{"formula": "LaSnBi", "sg": "Cmcm", "xc": "r2SCAN+rVV10", "density [g/cm³]": 8.31, "energy above competing phases [meV/atom]": 5, "cohesive energy [eV/atom]": 4.28, "states at Fermi level [per eV per atom]": 0.34}
{"formula": "Y7CdIn8Te16", "sg": "R-3m", "xc": "HSEsol", "density [g/cm³]": 5.99, "energy above competing phases [meV/atom]": 48}
{"formula": "ordered W0.6875Mo0.3125", "sg": "Pm", "xc": "r2SCAN meta-GGA", "density [g/cm³]": 16.40, "energy above competing phases [meV/atom]": 5, "cohesive energy [eV/atom]": 7.24, "states at Fermi level [per eV per atom]": 0.43}
{"formula": "Ta5Os", "sg": "C2/m", "xc": "r2SCAN meta-GGA", "density [g/cm³]": 17.63, "energy above competing phases [meV/atom]": 7, "cohesive energy [eV/atom]": 8.23, "states at Fermi level [per eV per atom]": 0.68}
{"formula": "Co2VSn", "sg": "Fm-3m", "case": "no spin", "xc": "r2SCAN meta-GGA", "density [g/cm³]": 9.13, "cohesive energy [eV/atom]": 4.21, "states at Fermi level [per eV per atom]": 2.118}
{"formula": "galena (PbS)", "sg": "Fm-3m", "xc": "r2SCAN meta-GGA", "density [g/cm³]": 7.45, "energy above competing phases [meV/atom]": -367, "cohesive energy [eV/atom]": 3.55, "experiment": "density 7.6 g/cm³ (rock salt, 300 K), cohesive energy 574.2 kJ/mol (standard enthalpy of atomisation at 298 K)"}
{"formula": "Sr2Sn3O8", "sg": "C2/m", "xc": "r2SCAN meta-GGA", "density [g/cm³]": 5.64, "cohesive energy [eV/atom]": 5.10}
{"formula": "Mo5Te2Se6", "sg": "Cmce", "xc": "r2SCAN+D4", "density [g/cm³]": 7.67, "states at Fermi level [per eV per atom]": 0.589}
{"formula": "Ba6ZrO8", "sg": "Fm-3m", "xc": "r2SCAN meta-GGA", "density [g/cm³]": 5.54, "energy above competing phases [meV/atom]": 57, "cohesive energy [eV/atom]": 5.70}
{"formula": "LiCd2InSe4", "sg": "Pmn21", "xc": "r2SCAN meta-GGA", "density [g/cm³]": 4.98, "energy above competing phases [meV/atom]": -1, "cohesive energy [eV/atom]": 2.94}
{"formula": "Nd5Ge3N", "sg": "P63/mcm", "xc": "r2SCAN meta-GGA", "density [g/cm³]": 7.11, "energy above competing phases [meV/atom]": 33, "states at Fermi level [per eV per atom]": 0.12}
{"formula": "Ba7Al4Ge9", "sg": "Fmm2", "xc": "r2SCAN+rVV10", "density [g/cm³]": 4.99, "energy above competing phases [meV/atom]": 9, "cohesive energy [eV/atom]": 3.99, "states at Fermi level [per eV per atom]": 0.36}
{"formula": "Cu8In4Al4Te15I", "sg": "P1", "xc": "HSEsol", "density [g/cm³]": 5.67, "energy above competing phases [meV/atom]": 52}
{"formula": "Hf6N", "sg": "P-31m", "xc": "r2SCAN+rVV10", "density [g/cm³]": 13.23, "energy above competing phases [meV/atom]": 11, "cohesive energy [eV/atom]": 7.04, "states at Fermi level [per eV per atom]": 0.66}
{"formula": "Cu2CdGeTe2Se2", "sg": "Fmm2", "xc": "r2SCAN meta-GGA", "density [g/cm³]": 5.83, "energy above competing phases [meV/atom]": 29, "cohesive energy [eV/atom]": 3.10, "states at Fermi level [per eV per atom]": 0.01}
{"formula": "Ba3Ga4O9", "sg": "P-1", "xc": "r2SCAN meta-GGA", "density [g/cm³]": 5.17, "energy above competing phases [meV/atom]": -19, "cohesive energy [eV/atom]": 5.22}
{"formula": "neighborite (NaMgF3)", "xc": "r2SCAN meta-GGA", "density [g/cm³]": 3.12, "energy above competing phases [meV/atom]": -24, "cohesive energy [eV/atom]": 4.60, "experiment": "density 3.06 g/cm³ (orthorhombic perovskite (neighborite))"}
{"formula": "Lu7Nb8AlC16", "sg": "P-1", "case": "no spin", "xc": "r2SCAN meta-GGA", "density [g/cm³]": 9.22, "cohesive energy [eV/atom]": 7.06, "states at Fermi level [per eV per atom]": 0.15}
{"formula": "Mg2Si2As3P", "sg": "C2", "xc": "r2SCAN+rVV10", "density [g/cm³]": 3.32, "energy above competing phases [meV/atom]": 2, "cohesive energy [eV/atom]": 3.68}
{"formula": "In3GeO6", "sg": "R-3", "xc": "r2SCAN meta-GGA", "density [g/cm³]": 6.68, "energy above competing phases [meV/atom]": 123, "cohesive energy [eV/atom]": 4.49}
{"formula": "Co4Ni12Si31", "sg": "R3m", "case": "no spin", "xc": "r2SCAN meta-GGA", "density [g/cm³]": 4.94, "cohesive energy [eV/atom]": 5.05, "states at Fermi level [per eV per atom]": 0.183}
{"formula": "ZrRh3B", "sg": "Pm-3m", "xc": "r2SCAN meta-GGA", "density [g/cm³]": 9.82, "energy above competing phases [meV/atom]": 36, "cohesive energy [eV/atom]": 6.44, "states at Fermi level [per eV per atom]": 0.02}
{"formula": "CdBe2Se3", "sg": "Fdd2", "xc": "r2SCAN meta-GGA", "density [g/cm³]": 4.96, "energy above competing phases [meV/atom]": 51, "cohesive energy [eV/atom]": 3.54}
{"formula": "Rb3In2Sb3", "sg": "Cmcm", "xc": "r2SCAN+rVV10", "density [g/cm³]": 4.83, "energy above competing phases [meV/atom]": 23, "cohesive energy [eV/atom]": 2.52}